Calculated properties

Crystal, System, Theory, Remark, E_ads before reaction (negative = bound) [eV], E(separated products) − E(separated reactants) [eV], "Energy of the adsorbed products relative to the separated reactants, prior to desorption [eV]", Volatile by-product desorption energy [eV]
(101) face of α-cristobalite (SiO2) bearing 4.9 single silanols (≡Si–OH) per square nanometre, "reaction Y-O-H* + Sn(NMe2)4 → Y-O-Sn(NMe2)3* + HNMe2 (next cycle's ligand exchange; following O-H* + YCp3 → O-Y(C5H5)2* + CpH and then O-Y(C5H5)2* + H2O → O-Y(C5H5)(OH)* + CpH and then O-Y(C5H5)(OH)* + H2O → O-Y(OH)2* + CpH; the grafted Y is bonded to three O and one OH of the surface), lateral cell size 1.63 nm²", rev-vdW-DF2//r²SCAN+rVV10, "not checked against measurements; a surface group had already gained or lost an atom, unlike in the equation; the starting fragment isn't quite the equation's", -1.72, -1.49, -2.47, 0.98